Simulation summary

We ran r²SCAN on Zr4Ni3Cu intermetallic (Pmm2) and found that its avg. Bader vol. (Zr) is 15.0 Å3, its avg. Bader vol. (Ni) is 18.7 Å3 and its avg. Bader vol. (Cu) is 18.5 Å3.
We ran r²SCAN on Ni3Pt4Cu (Pmma) and found that its nearest-neighbour bond length d(Ni–Pt) is 2.58 angstrom and its nearest-neighbour bond length d(Pt–Cu) is 2.62 angstrom.
When LiCeSn2Br8 (P2/m) is calculated with r2SCAN+U, the Bader partial charge averaged over Li sites is 0.92 e, the Bader partial charge averaged over Ce sites is 2.00 e, the Bader partial charge averaged over Sn sites is 1.22 e and the Bader partial charge averaged over Br sites is -0.67 e.
We ran r²SCAN on CHfNTa (R3m) and found that its principal component of the electric field gradient at the hafnium site is 3.02 ×10²¹ V/m², its asymmetry parameter η of the Hf EFG tensor is 0.00, its magnitude of the Hf quadrupole coupling constant is 246 MHz, its highest-frequency Hf NQR line is 52.7 MHz, its principal component of the electric field gradient at the tantalum site is -1.80 ×10²¹ V/m² and its asymmetry parameter η of the Ta EFG tensor is 0.00.